First-principles data

LAK on r2SCAN geometries gives an O atom (bonded to 2 In and 2 Zn; 2.66 Å from the defect) at interstitial H (charge -1; as H on metal; nearest metals Zn at 1.6 Å, In at 2.6 Å, Zn at 2.7 Å, Ga at 3.1 Å and Zn at 3.1 Å) in amorphous In-Ga-Zn-O (In:Ga:Zn = 5:1:6) (remark: such values missed their lab check; a learned potential made the glass; usually not the lowest form at this charge; includes a lasting rearrangement of the glass) a ¹⁷O QCC (C_Q) of 5.23 MHz.

HSE06 on r2SCAN geometries gives an O atom (bonded to 3 In and 1 Ga; 3.17 Å from the defect) at an O vacancy (charge 0; the missing O was bonded to 2 In and 1 Ga; nearest metals In at 1.6 Å, Ga at 1.7 Å, In at 2.6 Å, In at 3.3 Å and In at 3.6 Å) in indium gallium oxide (amorphous, 2 In per 1 Ga) (remark: such values missed their lab check; a learned potential made the glass) a ¹⁷O QCC (C_Q) of 1.21 MHz.

HSE06 on r2SCAN geometries gives an O atom (bonded to 1 In, 2 Ga and 1 Zn; to 2 Ga and 1 Zn without the defect; 3.10 Å from the defect) at an O vacancy with one H 2.3 Å away (charge -1; as H on metal; the missing O was bonded to 1 In and 2 Ga; the metals nearest to the vacant site are Ga at 1.5 Å, Zn at 1.6 Å, Zn at 2.3 Å, Ga at 2.5 Å and Ga at 3.0 Å) in InGaZnO4 in the amorphous phase (remark: such values missed their lab check; a learned potential made the glass; metals trap two of the electrons, and in HSE06 such forms are almost never as stable as charge +1) a ¹⁷O QCC (C_Q) of 3.43 MHz.

r2SCAN with semicore states predicts that an O atom (bonded to 1 In and 2 Ga at 1.85 to 2.09 Å) in amorphous In-Ga-Zn oxide (In:Ga:Zn = 1:2:1) (defect-free, quenched sample 8) (remark: such values missed their lab check; a learned potential made the glass) has a ¹⁷O QCC (C_Q) of 5.24 MHz.

HSE06 on r2SCAN geometries gives an O atom (bonded to 1 Ga and 2 Zn; 2.58 Å from the defect) at an O vacancy holding one H (charge -1; as H on metal; the missing O was bonded to 1 Ga and 3 Zn; nearest metals Ga at 1.6 Å, Zn at 1.7 Å, Zn at 2.1 Å, Zn at 2.2 Å and Zn at 3.0 Å) in gallium zinc oxide (amorphous, 1 Ga per 5 Zn) (remark: such values missed their lab check; a learned potential made the glass; it may ionize in a larger cell; metals trap two of the electrons, and in HSE06 such forms are almost never as stable as charge +1) a ¹⁷O QCC (C_Q) of 5.01 MHz.

r2SCAN predicts that an O atom (bonded to 1 In and 2 Ga; 2.54 Å from the defect) at an O vacancy (charge 0; the missing O was bonded to 3 In and 1 Ga; nearest metals In at 1.7 Å, In at 2.0 Å, In at 2.4 Å, Ga at 2.4 Å and Ga at 3.4 Å) in indium gallium oxide (amorphous, 1 In per 1 Ga) (remark: such values missed their lab check; a learned potential made the glass) has a ¹⁷O QCC (C_Q) of 6.32 MHz and a quadrupolar asymmetry of 0.51.

LAK on r2SCAN geometries gives an O atom (bonded to 2 Ga and 1 Zn; to 3 Ga and 1 Zn without the defect; 3.97 Å from the defect) at an O vacancy (charge 0; the missing O was bonded to 3 Ga; nearest metals Ga at 1.5 Å, Ga at 1.7 Å, Ga at 2.4 Å, Ga at 3.1 Å and Ga at 3.4 Å) in gallium zinc oxide (amorphous, 5 Ga per 1 Zn) (remark: such values missed their lab check; a learned potential made the glass) a ¹⁷O QCC (C_Q) of 1.96 MHz.

HSE06 on r2SCAN geometries gives an O atom (bonded to 1 In and 3 Ga; 3.78 Å from the defect) at interstitial H (charge +1; as a hydroxyl; nearest metals Ga at 2.3 Å, In at 2.4 Å, Ga at 2.5 Å, In at 2.7 Å and Ga at 2.8 Å) in indium gallium oxide (amorphous, 1 In per 5 Ga) (remark: such values missed their lab check; a learned potential made the glass; the sign means little, as η is near 1) a ¹⁷O QCC (C_Q) of 2.50 MHz.